Computed values

r2SCAN+rVV10 run on an adatom of Al on free-standing monolayer 1T-ZrSe2 (remark: depends on the cell's size; not checked against measurements) finished: neutral defect formation energy referenced to fcc Al = 1.10 eV
LAK on r2SCAN geometries run on a-In–Ga–Zn–O with cation ratio In:Ga:Zn = 3:1:2, Zn atom (neighbours O at 1.83, 1.89 and 2.00 Å; H at 1.69 Å; nearest metal Zn at 2.65 Å; 1.69 Å from the defect) at an O vacancy holding two H (charge +1; as two H on metals; the missing O was bonded to 2 In, 1 Ga and 1 Zn; nearest metals In at 2.1 Å, In at 2.1 Å, Ga at 2.3 Å, Zn at 2.8 Å and Ga at 3.3 Å) (remark: a learned potential made the glass; the isotropic part lacks core polarization; this form is never the stable one in HSE06) finished: ⁶⁷Zn isotropic hyperfine parameter A_iso = -68.2 MHz, smallest-magnitude ⁶⁷Zn A-tensor principal component = -48.4 MHz, principal ⁶⁷Zn HFCC (middle in magnitude) = -65.2 MHz, principal ⁶⁷Zn hyperfine coupling constant of largest magnitude = -91.0 MHz
RPBE run on fcc Rh Σ3(111)[1-10] symmetrical tilt grain boundary with P solute, solute coverage of one atom per 0.75 nm² (remark: only its sign in r2SCAN was checked against measurements) finished: effect of solute on work of separation, per solute atom, Rice-Wang (positive = cohesion-enhancing, negative = embrittling), without solute rearrangement to other surface sites = -1.10 eV
HISS run on H at an interstitial site in amorphous In-Zn oxide (In:Zn = 1:1 at. ratio), N = 162 atoms, sample 7, E_F − E_CBM = 0, with respect to ½H₂ (remark: a learned potential made the glass; the activation energy is too high, to judge by measurements) finished: formation energy of the most stable site plus percolation barrier for migration, charge +1 = 0.11 eV
r²SCAN run on InP (indium(III) phosphide) in F-43m, ordered alloy with Ga substituting for 1 of 8 In atoms, charge-neutral In₇GaP₈ cell with F-43m symmetry, sheared on the (111) plane in the [11-2] direction, remaining stresses relaxed to zero finished: shear stress based on instantaneous area at a shear strain γ of 21% = 3.98 GPa, shear stress based on instantaneous area at a shear strain γ of 24.5% = 4.31 GPa, shear stress based on instantaneous area at a shear strain γ of 28% = 4.57 GPa, shear stress based on instantaneous area at a shear strain γ of 31.5% = 4.78 GPa, shear stress based on instantaneous area at a shear strain γ of 35% = 4.92 GPa, shear stress based on instantaneous area at a shear strain γ of 38.5% = 4.96 GPa
r2SCAN-D4//ωB97X-D3(BJ) run on intermediate species formed as RhF₆ and HI undergo gas-phase protonolysis to RhF₅I and HF, quartet, whose only reacting bonds are the old Rh-F and the new H-F (remark: not checked against measurements) finished: enthalpy relative to the separated reactants at 298 K = -112.7 kJ mol⁻¹
DD-RSH-CAM run on CuAu-ordered Ga₀.₅Al₀.₅As, antimony atom occupying a gallium lattice site (SbGa), alloy with ordered site occupancies (remark: a charge may not be stable) finished: trap level E_t − E_v (-1/0) = 1.99 eV, trap depth E_c − E_t (-1/0) = 0.04 eV
r2SCAN+rVV10 run on polar orthorhombic (Pca21) ZrO₂, (111)-oriented film, +2% biaxial strain finished: effective number of nearest neighbors of Zr = 6.6, mean bond distance of Zr to its bonded neighbours = 2.155 Å, effective number of nearest neighbors of O = 3.4, mean bond distance of O to its bonded neighbours = 2.154 Å
scalar-relativistic r2SCAN run on isolated neutral Ba–La atom pair, lowest electronic state found, relative to the separated-atom limit (remark: not checked against measurements; r2SCAN's free La atom has a configuration that isn't the lowest in CCSD(T)) finished: pair interaction energy at an interatomic distance of 1.2 Å = 165.8 eV, pair interaction energy at an interatomic distance of 1.3 Å = 118.7 eV, pair interaction energy at an interatomic distance of 1.4 Å = 85.03 eV, pair interaction energy at an interatomic distance of 1.5 Å = 60.15 eV, pair interaction energy at an interatomic distance of 1.6 Å = 41.82 eV, pair interaction energy at an interatomic distance of 1.8 Å = 19.72 eV
harmonic transition-state theory on r2SCAN+rVV10//rev-vdW-DF2 run on the reaction CH2* → CH* + H* on Ni/Si-terminated NiSi(111) (remark: the same calculation in rev-vdW-DF2 missed its lab check on barriers) finished: log10(k_1/s⁻¹), forward step, T = 200 °C = 0.2, log10(k_1/s⁻¹), forward step, T = 300 °C = 2.5, log10(k_1/s⁻¹), forward step, T = 400 °C = 4.1, log₁₀(k_−1/s⁻¹), reverse step, per site with θ = 1 for each reacting adsorbate, T = 300 °C = 1.2
r2SCAN on HSE06 geometries run on beta-silicon nitride, yttrium atom occupying a silicon lattice site (YSi), charge -2, spin 1/2, about Cs symmetry, nucleus: N with 2 Si at 1.62 to 1.65 Å and 1 Y at 2.11 Å, 2.11 Å from the atom with the most spin, mean of 2 alike (remark: this charge is never the stable one; the sign means little, as η is near 1) finished: e²Qq/h (¹⁴N) = -1.59 MHz
PBE0-D3(BJ) run on the gas-phase reaction V(NEt2)4 → V(NHEt)(NEt2)3 + C2H4 finished: magnitude of the imaginary vibrational frequency at the first-order saddle point = 815 cm-1, length of the C-H bond being cleaved at the first-order saddle point = 1.735 Å, length of the N-C bond being cleaved at the first-order saddle point = 1.535 Å, internuclear distance of the partially formed N-H bond in the activated complex = 1.139 Å